First-principles data

Within r2SCAN, a (0001) slab of trigonal Ti20PtCu16P24Te8 in P-3m1, trigonal is found to have a r2SCAN energy change on adsorption of H2O without dissociation of -0.39 eV. SnNF in P-3m1 was studied in vdW-DF-cx, where its crystallographic density Dx equals 5.08 g/cm³. Nb6AlBi in P4/mmm was studied in r2SCAN, where its crystallographic density Dx equals 8.40 g/cm³, its cohesive energy equals 5.66 eV/atom and its density of states at the Fermi level equals 0.66 per eV per atom. A neutral O vacancy in MgInAlO4 in P4122 (O-rich) was studied in r2SCAN, where its energy of formation equals 4.64 eV. Within r2SCAN, the (210) surface of WMoC in P21/c is found to have a work function φ of 3.87 eV. Within r2SCAN, a (211) slab of B2 MgRh is found to have a work function φ of 4.05 eV. A (001) slab of monoclinic Ge4Se7F2 in C2, monoclinic was studied in HSE06, as a correction to r2SCAN+rVV10, where its HSE06 E_vac − E_VBM at the most stable surface equals 6.93 eV and its HSE06 electron affinity equals 4.15 eV. Mg2Pa2O7 in Fd-3m was studied in r2SCAN, where its net magnetization equals 0.00 μB/atom.